Calculated properties

compound, symmetry, functional, remark, excess enthalpy over a mechanical mixture of P-31m Pd2Au7 and P-31m Cu2Au7 [meV/atom]
trigonal CuPdAu7, P312, rSCAN, doubtful: it includes the strain energy of another functional's geometry, -6.334